Simulation summary

- AsCdO6Sb (No. 163): r2SCAN meta-GGA average QTAIM atomic volume of Cd 14.5 Å3, average QTAIM atomic volume of Sb 9.1 Å3, average QTAIM atomic volume of As 5.9 Å3, average QTAIM atomic volume of O 13.0 Å3
- Au2SiY (No. 62): r2SCAN meta-GGA average QTAIM atomic volume of Y 14.7 Å3, average QTAIM atomic volume of Au 23.0 Å3, average QTAIM atomic volume of Si 15.3 Å3
- AuBS2 (No. 15): r2SCAN+rVV10 average QTAIM atomic volume of Au 27.5 Å3, average QTAIM atomic volume of B 3.8 Å3, average QTAIM atomic volume of S 25.4 Å3
- Hf2TiZn (No. 123): r2SCAN meta-GGA average QTAIM atomic volume of Hf 20.6 Å3, average QTAIM atomic volume of Ti 15.0 Å3, average QTAIM atomic volume of Zn 20.0 Å3
- beryllium hypophosphite (No. 92): r2SCAN+rVV10 average QTAIM atomic volume of Be 1.3 Å3, average QTAIM atomic volume of H 9.8 Å3, average QTAIM atomic volume of P 4.7 Å3, average QTAIM atomic volume of O 17.2 Å3
- CoFe2GaN (No. 123): r2SCAN meta-GGA average QTAIM atomic volume of Fe 10.4 Å3, average QTAIM atomic volume of Co 10.8 Å3, average QTAIM atomic volume of Ga 14.1 Å3, average QTAIM atomic volume of N 8.0 Å3
- Cu5La2Ni4 (No. 69): r2SCAN meta-GGA average QTAIM atomic volume of La 20.8 Å3, average QTAIM atomic volume of Ni 14.4 Å3, average QTAIM atomic volume of Cu 14.6 Å3
- C13H16AgClN2 (No. 2): r2SCAN+rVV10 average QTAIM atomic volume of Ag 24.7 Å3, average QTAIM atomic volume of C 10.2 Å3, average QTAIM atomic volume of N 11.0 Å3, average QTAIM atomic volume of H 6.5 Å3, average QTAIM atomic volume of Cl 31.8 Å3
- HfK2PuTe4 (No. 10): r2SCAN+rVV10 average QTAIM atomic volume of K 22.1 Å3, average QTAIM atomic volume of Pu 23.5 Å3, average QTAIM atomic volume of Hf 16.4 Å3, average QTAIM atomic volume of Te 46.3 Å3
- AgInMg5 (No. 123): r2SCAN meta-GGA average QTAIM atomic volume of Mg 11.8 Å3, average QTAIM atomic volume of Ag 47.4 Å3, average QTAIM atomic volume of In 50.9 Å3
- C14H10Cl2Fe2O4Si (No. 15): r2SCAN+rVV10 average QTAIM atomic volume of Fe 10.2 Å3, average QTAIM atomic volume of H 6.2 Å3, average QTAIM atomic volume of Si 10.7 Å3, average QTAIM atomic volume of C 10.4 Å3, average QTAIM atomic volume of O 19.4 Å3, average QTAIM atomic volume of Cl 33.0 Å3
- CrNbO6V (No. 102): r2SCAN+U average QTAIM atomic volume of Cr 7.6 Å3, average QTAIM atomic volume of Nb 8.9 Å3, average QTAIM atomic volume of V 6.9 Å3, average QTAIM atomic volume of O 11.8 Å3
- RbZnI3 (Cmc21): r2SCAN+rVV10 average QTAIM atomic volume of Rb 32.9 Å3, average QTAIM atomic volume of Zn 15.1 Å3, average QTAIM atomic volume of I 51.2 Å3
- Li2MgSe4Si (No. 31): r2SCAN meta-GGA average QTAIM atomic volume of Li 3.8 Å3, average QTAIM atomic volume of Mg 7.1 Å3, average QTAIM atomic volume of Si 8.2 Å3, average QTAIM atomic volume of Se 41.5 Å3
- bismuth antimonide (No. 51): r2SCAN+rVV10 average QTAIM atomic volume of Bi 33.3 Å3, average QTAIM atomic volume of Sb 33.3 Å3
- Au2Cl8Eu (No. 97): r2SCAN+rVV10 average QTAIM atomic volume of Eu 18.6 Å3, average QTAIM atomic volume of Au 19.8 Å3, average QTAIM atomic volume of Cl 27.0 Å3
- CrRhRuSi (No. 216): r2SCAN meta-GGA average QTAIM atomic volume of Cr 9.1 Å3, average QTAIM atomic volume of Ru 15.8 Å3, average QTAIM atomic volume of Rh 15.7 Å3, average QTAIM atomic volume of Si 11.2 Å3
- Ga2Mg5Zn12 (No. 12): r2SCAN meta-GGA average QTAIM atomic volume of Mg 7.2 Å3, average QTAIM atomic volume of Zn 20.6 Å3, average QTAIM atomic volume of Ga 18.3 Å3
- La2NiIr (Amm2): r2SCAN meta-GGA average QTAIM atomic volume of La 22.7 Å3, average QTAIM atomic volume of Ni 20.7 Å3, average QTAIM atomic volume of Ir 27.6 Å3
- AuCd2LaPt (No. 107): r2SCAN meta-GGA average QTAIM atomic volume of La 22.3 Å3, average QTAIM atomic volume of Pt 25.5 Å3, average QTAIM atomic volume of Au 26.6 Å3, average QTAIM atomic volume of Cd 19.6 Å3
- C4H10BrNO (P21/c): r2SCAN+rVV10 average QTAIM atomic volume of C 7.7 Å3, average QTAIM atomic volume of H 5.6 Å3, average QTAIM atomic volume of O 13.4 Å3, average QTAIM atomic volume of N 10.2 Å3, average QTAIM atomic volume of Br 41.8 Å3
- Ag4Au4Cu (No. 139): r2SCAN meta-GGA average QTAIM atomic volume of Cu 12.6 Å3, average QTAIM atomic volume of Ag 15.8 Å3, average QTAIM atomic volume of Au 18.9 Å3
- Li3NpPu2Te6 (No. 12): r2SCAN+rVV10 average QTAIM atomic volume of Li 4.4 Å3, average QTAIM atomic volume of Np 23.4 Å3, average QTAIM atomic volume of Pu 23.0 Å3, average QTAIM atomic volume of Te 45.7 Å3
- F4KNp (No. 65): r2SCAN+U average QTAIM atomic volume of K 18.3 Å3, average QTAIM atomic volume of Np 18.7 Å3, average QTAIM atomic volume of F 15.3 Å3
- IrRh5Zn6 (No. 65): r2SCAN meta-GGA average QTAIM atomic volume of Rh 16.1 Å3, average QTAIM atomic volume of Ir 18.2 Å3, average QTAIM atomic volume of Zn 10.3 Å3
- C28H36N12 (No. 2): r2SCAN+rVV10 average QTAIM atomic volume of C 9.1 Å3, average QTAIM atomic volume of H 6.6 Å3, average QTAIM atomic volume of N 13.3 Å3
- C15H16FeO2 (No. 4): r2SCAN+rVV10 average QTAIM atomic volume of Fe 10.1 Å3, average QTAIM atomic volume of H 6.5 Å3, average QTAIM atomic volume of C 9.6 Å3, average QTAIM atomic volume of O 16.6 Å3
- Fr2PdTe2 (No. 71): r2SCAN+rVV10 average QTAIM atomic volume of Fr 43.1 Å3, average QTAIM atomic volume of Pd 25.2 Å3, average QTAIM atomic volume of Te 42.3 Å3
- Cu5GaPt6 (No. 71): r2SCAN meta-GGA average QTAIM atomic volume of Pt 17.2 Å3, average QTAIM atomic volume of Cu 10.1 Å3, average QTAIM atomic volume of Ga 9.9 Å3
- CoMgRhTi (No. 216): r2SCAN meta-GGA average QTAIM atomic volume of Mg 4.9 Å3, average QTAIM atomic volume of Ti 9.9 Å3, average QTAIM atomic volume of Co 17.3 Å3, average QTAIM atomic volume of Rh 23.4 Å3
- AlSnZr6 (No. 187): r2SCAN meta-GGA average QTAIM atomic volume of Zr 20.1 Å3, average QTAIM atomic volume of Al 23.9 Å3, average QTAIM atomic volume of Sn 29.3 Å3
- Li5PaS5 (C2/m): r2SCAN meta-GGA average QTAIM atomic volume of Li 4.1 Å3, average QTAIM atomic volume of Pa 18.0 Å3, average QTAIM atomic volume of S 35.4 Å3